DFT results

According to DFT-LDA, Sn₃Ge₅ (space group P4̄3m) has a lowest zone-center optical phonon frequency (negative if imaginary) of 56.99 cm^-1. At the r2SCAN meta-GGA level, CsRbAl2S4 (space group C2) (-2% uniaxial strain along [010]) shows a lowest zone-center optical phonon frequency (negative if imaginary) of 34.69 cm^-1, an average ε_∞ of 3.260 and a long-wavelength refractive index n_∞ averaged over polarisation directions of 1.806. At the SG4 level, Rh₂BaAs (space group R3̄m) shows a lowest zone-center optical phonon frequency (negative if imaginary) of 58.02 cm^-1. According to PET-OMat-S (machine-learned potential), MgPdAu6 (space group I4/mmm) has a lowest zone-center optical phonon frequency (negative if imaginary) of 49.14 cm^-1.